Task: estimate the DFT (PBEsol) result for a neutral In vacancy in In2GaAlO6 [P-6m2] (30-atom cell, from the pure elements).
Answer: formation enthalpy 8.91 eV

Q: What does r2SCAN meta-GGA give for a neutral Cr vacancy in O3-type NaCrS2 [R-3m] (28-atom cell, from the pure elements)?
A: The formation enthalpy is 5.49 eV.

Q: What does PET-OMat-S+D3(BJ) (machine-learned potential) give for the neutral S_Se defect (site 1 of 2) in GeSSe [#156] (24-atom cell, μ_i = μ_i(pure element))?
A: The formation enthalpy is -0.36 eV.

Task: estimate the revTPSS result for a neutral As vacancy (next to 4 In) in In2AlAs3 [I-4m2] (30-atom cell, from the pure elements) (remark: doubtful: it includes the strain energy of another functional's geometry).
Answer: formation enthalpy 2.12 eV

Task: estimate the DFT (PBE) result for the neutral V_Y defect in Y2ScInN4 [#139] (32-atom cell, μ_i = μ_i(pure element)).
Answer: formation enthalpy 8.74 eV

Task: estimate the SevenNet-l3i5 (machine-learned potential) result for a neutral O vacancy (site 3 of 4) in Sn2GeSiO8 [Cmm2] (24-atom cell, from the pure elements).
Answer: formation enthalpy 4.01 eV

Q: What does PBE+D3(BJ) give for the neutral V_Te defect in InGaSeTe [#160] (+1% biaxial strain in the (0001) plane of the ordered structure, 28-atom supercell, referenced to the pure elements)?
A: The formation enthalpy is 1.05 eV.

Q: What does PET-OMat-S (machine-learned potential) give for a neutral Si-on-Ge antisite (next to 1 Ge and 3 Si) in Ge3Si [P63mc] (32-atom cell, Ge-rich)?
A: The formation enthalpy is -0.03 eV.

Q: What does PET-OMAD-S (machine-learned potential) give for the neutral V_Ta defect (site 1 of 3) in ZrTa5C6 [#164] (36-atom cell, μ_i = μ_i(pure element))?
A: The formation enthalpy is 5.89 eV.

Task: estimate the DFT (PBEsol) result for the neutral V_B defect in hexagonal ReB2 (54-atom supercell, Re-rich conditions).
Answer: formation enthalpy 2.65 eV

Q: What does DFT (PBE) give for the neutral O_i defect in Ti3MoAl8 [#44] (24-atom cell, μ_i = μ_i(pure element)) (remark: doubtful: it includes the strain energy of another functional's geometry)?
A: The formation enthalpy is -2.14 eV.

Task: estimate the DFT (PBE) result for a neutral Nb interstitial in Ba3Sr2Ta2Nb2O15 [P3m1] (24-atom cell, from the pure elements) (remark: doubtful: it includes the strain energy of another functional's geometry).
Answer: formation enthalpy 2.66 eV

Q: What does DFT (PBE) give for the neutral V_O defect (site 2 of 2) in Ti3O [#163] (48-atom supercell, Ti-rich conditions)?
A: The formation enthalpy is -0.10 eV.

Q: What does PET-MAD-S 1.6 (machine-learned potential) give for the neutral Si_i defect in ordered Ge0.2Si0.8 [#8] (30-atom supercell, Si-rich conditions)?
A: The formation enthalpy is 4.01 eV.

Task: estimate the r2SCAN meta-GGA result for the neutral V_Ti defect in C49-TiSi2 (30-atom supercell, Si-rich conditions) (remark: doubtful: it includes the strain energy of another functional's geometry).
Answer: formation enthalpy 1.32 eV

Task: estimate the r2SCAN meta-GGA result for the neutral H_i defect in AlBN2 [#26] (64-atom cell, μ_i = μ_i(pure element)).
Answer: formation enthalpy 3.35 eV

Q: What does r2SCAN+D3(BJ)-ATM give for a neutral Se-on-S antisite in In3GaSe3S [P3m1] (32-atom cell, from the pure elements) (remark: doubtful: it includes the strain energy of another functional's geometry)?
A: The formation enthalpy is 0.20 eV.

Task: estimate the r2SCAN+D3(BJ) result for the neutral Se_Mo defect in MoSSe [#164] (24-atom cell, μ_i = μ_i(pure element)).
Answer: formation enthalpy 6.00 eV

Task: estimate the r2SCAN meta-GGA result for the neutral Zn_Ni defect in NiCu2Zn [#123] (32-atom cell, μ_i = μ_i(pure element)).
Answer: formation enthalpy 0.33 eV

Q: What does DFT-LDA give for the neutral V_Ti defect (12-fold site) in Ti2CSi [#25] (+0.8% biaxial strain in the (001) plane of the ordered structure, 32-atom supercell, referenced to the pure elements) (remark: doubtful: it includes the strain energy of another functional's geometry)?
A: The formation enthalpy is 2.75 eV.

Task: estimate the DFT (PBE) result for the neutral Y_Sc defect (site 2 of 3) in YSc2N3 [#164] (36-atom cell, μ_i = μ_i(pure element)).
Answer: formation enthalpy 0.68 eV

Task: estimate the DFT-LDA result for the neutral V_B defect in CrB-type NiB (24-atom supercell, B-rich conditions) (remark: doubtful: it includes the strain energy of another functional's geometry).
Answer: formation enthalpy 0.39 eV

Task: estimate the DFT (PBE) result for a neutral O vacancy (site 4 of 6) in Hf3ZrO8 [Pmm2] (24-atom cell, from the pure elements).
Answer: formation enthalpy 5.83 eV

Q: What does rSCAN give for the neutral H_i defect in RhPt [#166] (32-atom supercell, Pt-rich conditions) (remark: doubtful: it includes the strain energy of another functional's geometry)?
A: The formation enthalpy is 0.46 eV.